Calculated properties

4H-silicon carbide (P6$_{3}$mc), (Mg$_{\mathrm{Si}}$ + As$_{\mathrm{Si}}$) complex, most stable configuration of each charge state
functional: DD-r2SCAN
remark: not checked against measurements
lowest eigenvalue of the elastic dipole tensor in charge state 0 (positive for lattice expansion): 10.5 eV
median of the three elastic dipole tensor eigenvalues for the defect with charge 0 (positive when the crystal tends to expand): 14.2 eV
maximum eigenvalue of the elastic dipole tensor P$_{ij}$ for q = 0 (positive = expansive): 15.9 eV

wurtzite zinc oxide, (Va$_{\mathrm{Zn}}$ + Ga$_{\mathrm{Zn}}$) complex, most stable configuration of each charge state
functional: HSEsol
remark: not checked against measurements
lowest principal value of the force dipole tensor at defect charge q = +1, Fermi level at the top of the valence band (positive when it dilates the crystal): 3.0 eV
intermediate principal value of the elastic dipole tensor (positive = expansive) for charge state +1, Fermi level at the VBM: 4.0 eV
highest principal component of the elastic dipole tensor, P$_{max}$ (charge state +1, Fermi level at the valence band maximum, positive for expansion of the host): 4.1 eV

Si$_{2}$N$_{2}$O (disilicon dinitride oxide) (Cmc2$_{1}$), (N$_{\mathrm{O}}$ + N$_{\mathrm{O}}$) complex, most stable configuration of each charge state
functional: r²SCAN
remark: not checked against measurements
lowest eigenvalue of the elastic dipole tensor in charge state 0 (positive for lattice expansion): 4.5 eV
median of the three elastic dipole tensor eigenvalues for the defect with charge 0 (positive when the crystal tends to expand): 7.2 eV
maximum eigenvalue of the elastic dipole tensor P$_{ij}$ for q = 0 (positive = expansive): 13.9 eV

alpha-alumina, (H$_{\mathrm{i}}$ + Ga$_{\mathrm{Al}}$) complex, most stable configuration of each charge state
functional: r²SCAN
remark: not checked against measurements
lowest principal value of the force dipole tensor at defect charge q = +1, Fermi level at the top of the valence band (positive when it dilates the crystal): 3.7 eV
intermediate principal value of the elastic dipole tensor (positive = expansive) for charge state +1, Fermi level at the VBM: 8.6 eV
highest principal component of the elastic dipole tensor, P$_{max}$ (charge state +1, Fermi level at the valence band maximum, positive for expansion of the host): 15.8 eV